Calculated properties

| Formula | System | Functional | Remark | Result |
|---|---|---|---|---|
| bare In0.5Ga0.5As(110) | etch step *AsH + HBr(g) → Br (on 1 In) + *AsH-H (HBr splitting its H-Br bond; once the site has reacted with 1 HBr), 1.46 nm² cell | r2SCAN+rVV10 | its k-points omit Γ, so the gap may be too wide; the alloy is an ordered stand-in | highest occupied level of the slab (before the step, relative to vacuum) -5.61 eV; lowest unoccupied level of the slab (before the step, relative to vacuum) -3.97 eV |
| SiO2(101) (α-cristobalite, 4.9 single silanols/nm²) | reaction O-BMe2* + NH3 → O-BMe(NH2)* + CH4 (co-reactant's ligand exchange; following O-H* + BMe3 → O-BMe2* + CH4; the grafted B is bonded to one O of the surface), A_cell = 1.63 nm² | r2SCAN+rVV10 | - | highest occupied level of the slab (after the step, with any gaseous product gone, relative to vacuum) -7.15 eV; lowest unoccupied level of the slab (after the step, with any gaseous product gone, relative to vacuum) -1.21 eV; change in the cell's outward dipole (after the step, with any gaseous product gone, from the surface before the step) 0.33 e Å |
| bare GeO2 rutile (110) | etch step *GeF + HF(g) → *GeF-F + H (on 1 O) (HF splitting its H-F bond; once the site has reacted with 1 HF), A_cell = 1.07 nm² | r2SCAN+rVV10 | sensitive to the slab's thickness | highest occupied level of the slab (before the step, relative to vacuum) -8.20 eV; lowest unoccupied level of the slab (before the step, relative to vacuum) -5.90 eV |
| hydrogen-terminated Si(001)-2×1 surface with an in-plane strain of −3.0% | neutral S atom on Si's site, A_cell = 2.22 nm² | r2SCAN+rVV10 | a carrier lies partly on the slab's underside; includes a rearrangement of the surface; its k-points omit Γ, so the gap may be too wide | highest occupied level of the slab (with S in the top atomic layer, relative to vacuum) -4.83 eV; lowest unoccupied level of the slab (with S in the top atomic layer, relative to vacuum) -3.83 eV; highest occupied level of the slab (with S in the second atomic layer, relative to vacuum) -4.76 eV; lowest unoccupied level of the slab (with S in the second atomic layer, relative to vacuum) -3.99 eV |
| H-covered AlN(000-1) surface | reaction AlCH3(g) + H* → AlH(CH3)* (insertion in a surface bond) at a surface N atom, H on three of every four top atoms, 1.00 nm² cell | r2SCAN+rVV10 | its k-points omit Γ, so the gap may be too wide | highest occupied level of the slab (before the step, relative to vacuum) -4.28 eV; lowest unoccupied level of the slab (before the step, relative to vacuum) -0.69 eV |
| Si(111) surface with each topmost Si atom bonded to one H atom | etch step (*Si)SiBr3 + H(g) → *Si• + SiHBr3(g) (H• breaking the last Si-Si back bond), A_cell = 1.15 nm² | r2SCAN+rVV10 | its k-points omit Γ, so the gap may be too wide | highest occupied level of the slab (before the step, relative to vacuum) -5.34 eV; lowest unoccupied level of the slab (before the step, relative to vacuum) -3.91 eV; highest occupied level of the slab (after the step, with any gaseous product gone, relative to vacuum) -5.06 eV; lowest unoccupied level of the slab (after the step, with any gaseous product gone, relative to vacuum) -3.96 eV |
| Si0.5Ge0.5(100), with OH on each dimer's Si and H on its Ge, on alternate sides of the row | etch step (*GeH)(*Si)2Si(OH) + HF(g) + HF(g) → (*Si)2SiF(OH) + *GeH2 + HF(g) (HF breaking the Si-Ge dimer bond, with a second HF as the proton's relay), at the Si that starts bonded to O at 1.66, Si at 2.35, Si at 2.36 and Ge at 2.47 Å, whose 2.47 Å bond breaks, 1.22 nm² cell | r2SCAN+rVV10 | its k-points omit Γ, so the gap may be too wide; one random arrangement of the alloy | highest occupied level of the slab (before the step, relative to vacuum) -4.72 eV; lowest unoccupied level of the slab (before the step, relative to vacuum) -3.23 eV; highest occupied level of the slab (after the step, with any gaseous product gone, relative to vacuum) -4.77 eV; lowest unoccupied level of the slab (after the step, with any gaseous product gone, relative to vacuum) -3.21 eV |
| Ge(111) surface with each topmost Ge atom bonded to one H atom | etch step (*Ge)GeH(OH)2 + HF(g) + H2O(g) → *GeH + GeHF(OH)2(g) + H2O(g) (HF breaking the last Ge-Ge back bond, with H2O as the proton's relay), A_cell = 1.25 nm² | r2SCAN+rVV10 | its k-points omit Γ, so the gap may be too wide | highest occupied level of the slab (before the step, relative to vacuum) -4.74 eV; lowest unoccupied level of the slab (before the step, relative to vacuum) -3.25 eV; highest occupied level of the slab (after the step, with any gaseous product gone, relative to vacuum) -4.69 eV; lowest unoccupied level of the slab (after the step, with any gaseous product gone, relative to vacuum) -3.21 eV |
| β-Si3N4(0001) with 6.0 NH2 and 6.0 NH per nm² | reaction N-H* + B(OMe)3 → N-B(OMe)2* + MeOH (first ligand exchange), 1.50 nm² cell | r2SCAN+rVV10 | - | highest occupied level of the slab (before the step, relative to vacuum) -4.24 eV; lowest unoccupied level of the slab (before the step, relative to vacuum) -0.54 eV; change in the cell's outward dipole (at the transition state, from the surface before the step) -0.49 e Å |
| hydroxylated α-Al2O3(0001), with 15.3 bridging OH per nm² | reaction O-H* + (O)2GaMe* → (O)3Ga* + CH4 (later ligand exchange; following O-H* + GaMe3 → O-GaMe2* + CH4 and then O-H* + O-GaMe2* → (O)2GaMe* + CH4; the grafted Ga is bonded to two O and one OH of the surface), 1.37 nm² cell | r2SCAN+rVV10 | - | highest occupied level of the slab (after the step, with any gaseous product gone, relative to vacuum) -5.84 eV; lowest unoccupied level of the slab (after the step, with any gaseous product gone, relative to vacuum) -0.75 eV; change in the cell's outward dipole (after the step, with any gaseous product gone, from the surface before the step) -0.07 e Å |
| (001) surface of monoclinic HfO2, hydroxylated with 7.6 bridging OH per nm² | reaction O-H* + O-AlMe2* → (O)2AlMe* + CH4 (later ligand exchange; following O-H* + AlMe3 → O-AlMe2* + CH4; the grafted Al is bonded to two O and one OH of the surface), A_cell = 1.06 nm² | r2SCAN+rVV10 | - | highest occupied level of the slab (before the step, relative to vacuum) -6.19 eV; lowest unoccupied level of the slab (before the step, relative to vacuum) -2.39 eV; change in the cell's outward dipole (at the transition state, from the surface before the step) 0.13 e Å |
| clean 2×2-reconstructed AlN(0001) with aluminum adatoms | neutral Sb atom on N's site, A_cell = 1.00 nm² | r2SCAN+rVV10 | includes a rearrangement of the surface; its k-points omit Γ, so the gap may be too wide | highest occupied level of the slab (with Sb in the second atomic layer, relative to vacuum) -4.83 eV; lowest unoccupied level of the slab (with Sb in the second atomic layer, relative to vacuum) -3.50 eV; highest occupied level of the slab (with Sb in the fourth atomic layer, relative to vacuum) -4.36 eV; lowest unoccupied level of the slab (with Sb in the fourth atomic layer, relative to vacuum) -3.10 eV |
| HfF4(-111) | 1.78 nm² slab cell | r2SCAN+rVV10 | - | highest occupied level of the slab (relative to vacuum) -10.51 eV; lowest unoccupied level of the slab (relative to vacuum) -4.49 eV |
| amorphous Si2N2O with 1.7 × 10¹⁴ NH2/cm², 3.4 × 10¹⁴ OH/cm² and 3.4 × 10¹⁴ NH/cm² | etch step (*NH)2(*O)SiF + HCl(g) → (*NH)2SiClF + *OH (HCl breaking the Si-O back bond), reactant geometry at the Si center: r(Si-F) = 1.59 Å, r(Si-O) = 1.64 Å, r(Si-N) = 1.69, 1.71 Å, the 1.64 Å bond dissociates, in-plane cell area 1.18 nm² | r2SCAN+rVV10 | one patch of a glass that a learned potential made; one site of one small amorphous model; the surface is metastable, as it has a lower form | highest occupied level of the slab (before the step, relative to vacuum) -5.53 eV; lowest unoccupied level of the slab (before the step, relative to vacuum) -1.09 eV; change in the cell's outward dipole (at the transition state, from the surface before the step) -0.35 e Å; Hirshfeld charge of the reacting O atom (at the transition state) -0.16 e |
| bare bixbyite In2O3(111) | etch step SF4(g) → F (on 2 In) + SF3 (on 1 O) (SF4 breaking its S-F bond), 1.78 nm² cell | r2SCAN+rVV10 | - | highest occupied level of the slab (before the step, relative to vacuum) -6.52 eV; lowest unoccupied level of the slab (before the step, relative to vacuum) -5.13 eV; change in the cell's outward dipole (with the products adsorbed, from the surface before the step) -0.38 e Å |
| bare GaAs(110) slab | etch step (*AsCl)(*Cl)GaCl2 → the surface without it + GaCl3(g) (GaCl3 leaving; once the site has reacted with 3 Cl2), A_cell = 1.35 nm² | r2SCAN+rVV10 | its k-points omit Γ, so the gap may be too wide | highest occupied level of the slab (before the step, relative to vacuum) -6.29 eV; lowest unoccupied level of the slab (before the step, relative to vacuum) -4.58 eV; highest occupied level of the slab (after the step, with any gaseous product gone, relative to vacuum) -5.83 eV; lowest unoccupied level of the slab (after the step, with any gaseous product gone, relative to vacuum) -4.10 eV |
| pristine monoclinic ZrO2(001) | etch step *Zr + *OH + HCl(g) → *Zr-Cl + H2O(g) (HCl turning OH into H2O; once the site has reacted with 1 HCl), A_cell = 1.07 nm² | r2SCAN+rVV10 | the reference surface relaxed to a lower form; the surface is metastable, as it has a lower form | highest occupied level of the slab (before the step, relative to vacuum) -7.42 eV; lowest unoccupied level of the slab (before the step, relative to vacuum) -3.44 eV; highest occupied level of the slab (after the step, with any gaseous product gone, relative to vacuum) -7.97 eV; lowest unoccupied level of the slab (after the step, with any gaseous product gone, relative to vacuum) -3.98 eV |